Calculated properties

Experimentally, CdSiAs2 (I-42d) has a band gap of 1.55 eV (chalcopyrite, 298 K, direct). When chalcopyrite cadmium silicon diarsenide (space group I-42d) is calculated with an optimally tuned hybrid with spin-orbit coupling, the calculated E_g is 1.4 eV. When Ba2ZnO3 (space group C2/c) is calculated with the study of doping limits (r2SCAN, against HSE06's band edges), the Fermi-level limit for hole doping, measured upward from the top of the valence band is 0.47 eV.